{"formula": "tetragonal Ba₄Bi₂O", "sg": "I4mm", "xc": "DFT (r2SCAN)", "G [GPa]": 20, "Young's modulus (Y) [GPa]": 49}
{"formula": "Rb4OsO4", "sg": "C2/m", "xc": "DFT (r2SCAN)", "G [GPa]": 15, "Young's modulus (Y) [GPa]": 39}
{"formula": "orthorhombic LiZnCl₃", "sg": "Cmc2₁", "xc": "DFT (r2SCAN)", "G [GPa]": 8, "Young's modulus (Y) [GPa]": 19}
{"formula": "triclinic NaPr₂MnTi₂O₉", "sg": "P1", "xc": "r²SCAN+U", "G [GPa]": 80, "Young's modulus (Y) [GPa]": 205}
{"formula": "TaNiSi", "sg": "Pnma", "xc": "r²SCAN+rVV10", "G [GPa]": 110, "Young's modulus (Y) [GPa]": 287}
{"formula": "monoclinic Nb₂VC₂", "sg": "C2/m", "xc": "DFT (r2SCAN)", "G [GPa]": 139, "Young's modulus (Y) [GPa]": 347}
{"formula": "YPd2In2", "sg": "P21/m", "xc": "DFT (r2SCAN)", "G [GPa]": 36, "Young's modulus (Y) [GPa]": 96}
{"formula": "orthorhombic ScNiSi", "sg": "Pnma", "xc": "DFT (r2SCAN)", "G [GPa]": 79, "Young's modulus (Y) [GPa]": 200}
{"formula": "triclinic La₈V₇WO₃₂", "sg": "P1", "xc": "DFT (PBEsol)", "G [GPa]": 42, "Young's modulus (Y) [GPa]": 111}
{"formula": "monoclinic Mg₃Se₂S", "sg": "Cc", "xc": "r²SCAN+rVV10", "G [GPa]": 18, "Young's modulus (Y) [GPa]": 49}
{"formula": "monoclinic Ba₁₆Mn₇GeO₃₂", "sg": "C2/m", "xc": "r²SCAN+U", "G [GPa]": 54, "Young's modulus (Y) [GPa]": 137}
{"formula": "triclinic Ni₂Ir₁₃", "sg": "P1̄", "xc": "DFT (r2SCAN)", "G [GPa]": 204, "Young's modulus (Y) [GPa]": 513}